* orthorhombic IrO₈SbTl₂ [Cmmm]: SCAN+rVV10 N(E) within ~0.4 eV of E_F 0.154 states/eV per atom, spin polarization near the Fermi level 32.49 %, highest spin moment of any atom 0.997 μ_B
* rhombohedral Cd₅MgTe₇Zn [R3m]: PET-OMAD-S (machine-learned potential) heat of formation -0.44 eV/atom
* tetragonal Al₂O₆PbSn [P4/mmm], constrained to the BaAl₂SnO₆ lattice: r2SCAN meta-GGA N(E) within ~0.2 eV of E_F 0.207 states/eV per atom
* tetragonal AuInMg₂S₄ [I-42m]: r2SCAN+D3(BJ) (remark: doubtful) reciprocal of the direction-averaged inverse hole effective mass 0.583 m_e
* monoclinic AsCaPRb₂Sr [Pm]: HSE06 hybrid DFT calculated energy gap 1.82 eV
* CrAlF6 [P4/mmm], spins parallel: r2SCAN meta-GGA average volume per atom 12.7 A^3/atom
* CaBiSeS [R3m]: mBEEF average volume per atom 26.6 A^3/atom
* AuBi [P4/mmm]: DFT-LDA N(E) within ~0.2 eV of E_F 0.416 states/eV per atom, mean Fermi speed 11.05 10⁵ m/s
* MgGa2SnN4 [Pmm2]: DD-RSH-CAM calculated energy gap 1.85 eV
* Cr2CdC [Cm], spins parallel: rVV10 (remark: doubtful) total magnetic moment per atom 0.03 μB/atom
* tetragonal In₃P₂Sb [I4/mmm]: optB86b-vdW N(E) within ~0.2 eV of E_F 0.535 states/eV per atom
* MnPtSi2 [P21], spins ferromagnetic: DFT (PBEsol) length of lattice vector a 4.570 Å, cell length b 4.578 Å, cell length c 4.953 Å, crystallographic density D_x 9.813 g/cc, average distance from each atom to its closest neighbor 2.337 Å, conventional unit-cell parameter β 90.40 deg
* cubic La₃MgO [Pm-3m], under uniaxial strain of +2% in the [001] direction: HSE06 hybrid DFT N(E) within ~0.2 eV of E_F 0.560 states/eV per atom
* hexagonal AsAuCa [P-6m2]: PBEsol+D3(BJ) heat of formation -0.85 eV/atom
* β-zirconium monosilicide, under uniaxial strain of +2.25% in the [100] direction: HSE06 hybrid DFT calculated energy gap 0.00 eV [observed: unstrained ZrSi (phase not stated): band gap = 0 eV (metallic, no gap)]
* trigonal AgBa₆Ni [P-31c]: BEEF-vdW N(E) within ~0.4 eV of E_F 1.041 states/eV per atom